Simulation summary

Crystal; Space group; Functional; DOS effective mass md* of the conduction band [m0]; Effective density of states in the conduction band at 300 K [cm⁻³]; Energy separation between the two lowest conduction bands [eV]; mh [m0]; Hole DOS mass mdh [m0]; NV (300 K) [cm⁻³]
C10H6F3LiN6; #2; r2SCAN+rVV10; 13; 1.2e+21; 0.08; 17; 13; 1.2e+21